- Si(111), with one Cl on each top Si atom, etch step H(g) → H (on the site's own Si), with the surface's Si-Si (the named bond) parted (the first reaction of H• near the Si-Si back bond of (*Si)2SiCl2; once the site has reacted with 1 Cl2), 1.15 nm² cell: rev-vdW-DF2//r2SCAN+rVV10 (remark: not checked against measurements; an adsorbed atom starts beneath the surface; includes the strain of a crowded layer) adsorption energy before reaction (negative if bound) -0.07 eV
- O vacancy in the vicinity of the a-InGaZn₄O₇/a-HfO₂ interface, 1.8 Å into the amorphous HfO2 from interface 2, total charge +2, reaction: H in the O vacancy + H on a nearby anion → the vacancy + H2: HSE06 (remark: one path at one site in one model; not checked against measurements) forward barrier 1.08 eV
- homogeneous gas-phase silylation step NiCl₂ + SiH₄ → Ni(SiH₃)Cl + HCl: ωB97X-D3(BJ) Ni-Cl distance (reacting bond in the first reactant) 2.07 Å, Ni-Cl Mayer bond order (reacting bond in the first reactant) 1.15, Hirshfeld charge on the Ni in the first reactant 0.41 e, H-Si distance (reacting bond in the second reactant) 1.48 Å, H-Si Mayer bond order (reacting bond in the second reactant) 0.96
- a-SiO₂ (normal density, bond-switching model), reaction Si-O + NH3 → Si-NH2 + H-O of one molecule with one Si-O bond, one site chosen for a low-lying TS, d(Si–O) = 1.63 Å, ∠Si–O–Si = 133°, 4 O on the attacked Si, 2 Si on the leaving O: transition-state theory on r2SCAN+rVV10 (remark: not checked against measurements; the glass is a bond-switching model; other bonds change too; no tunnelling or back reaction) log10 of the rate per bond in s⁻¹ (in equilibrium with the gas at 1 bar, 400 °C) 0.2, log10 of the rate per bond in s⁻¹ (in equilibrium with the gas at 1 bar, 900 °C) 2.2
- β-Si₃N₄ [P6₃/m, #176], Sb substitutional on N (Sb_N), lowest-energy configuration for each charge state: DD-r2SCAN (remark: its two charges lie on unlike sites or axes; not checked against measurements) transition level above valence band (+2/0) 2.44 eV, pressure coefficient of the transition level's height above the valence band (+2/0) -14 meV/GPa, pressure coefficient of the transition level's depth below the conduction band (+2/0) 28 meV/GPa
- individual Mg atom on the (111) surface of Ni: r2SCAN+rVV10 (remark: this method missed its lab check on barriers) hopping diffusion barrier in the easiest direction 0.043 eV
- amorphous In-Zn-O with In:Zn = 1:3, O atom (neighbours Zn at 1.91 Å (which has 4 O), Zn at 1.93 Å (4 O), Zn at 2.00 Å (4 O), In at 2.11 Å (6 O)), sample 3, generated by quenching, no defect introduced: r2SCAN ΔSCF (remark: not checked against measurements; a learned potential made the glass) core-level O 1s binding-energy shift (relative to its element's mean in the defect-free film) 0.07 eV
- unsupported monoclinic θ-Al₂O₃(001) film (C2/m, 6 cation layers), indexed on a 11.8 × 2.9 × 5.6 Å cell, 2×1 cell, with 1 × (3 O replaced by 2 N) on each face per 34 Å² cell: r2SCAN+rVV10 (remark: not checked against measurements) surface energy (mean of both faces, relative to the crystal and free NH3 and H2O at 0 K) 4.9 J/m², energy relative to the bulk α (corundum, R-3c) phase and free NH3 and H2O at 0 K 952.1 meV per cation, energy of the crystal that it was cut from relative to the bulk α (corundum, R-3c) phase 76.9 meV per cation, energy change from the bare film (per 3 O replaced by 2 N, taking up NH3 and giving off H2O, negative if favorable) 4.684 eV, magnitude of the difference between its faces' vacuum levels 0.00 eV, change in ionisation energy from the bare film (from the bulk band edge, mean of both faces) -0.37 eV
- tetragonal HfO₂, Ni in an interstitial position (Niᵢ): HSE06 (remark: a lower state may be missing; this method missed its lab check on levels) emission width at 300 K (hole capture at charge +1) 0.74 eV
- bare Ru(0001), band of the in-plane vibration of H bonded to three Ru (the lower in wavenumber of 2 such; one mode per cell) at the reacting site after the step NH3 → NH2* + H* (NH3 dissociates at a bond to H), 1.0 nm² cell: PBEsol (remark: such values missed their lab check in r2SCAN+rVV10; the product may have lower forms) harmonic wavenumber 828 cm-1
- AlCl3 adsorbed on Cu(100), with half a layer of Cl in fourfold hollows (c(2×2)), 0.99 intact molecules per nm²: rev-vdW-DF2 (remark: not checked against measurements; counts from the monomer, though the vapour can be largely dimers) adsorption energy (negative if bound) -0.61 eV
- TiC [Fm-3m, #225], hydrogen atoms randomly occupying carbon lattice sites, C-site fraction 6%, overall site fraction 2.9/100, no phonons, direction-averaged: r2SCAN + Kubo-Greenwood on PBEsol geometries (remark: not checked against measurements) residual resistivity 158 μΩ cm, residual resistivity per defect concentration 55 μΩ cm per % of sites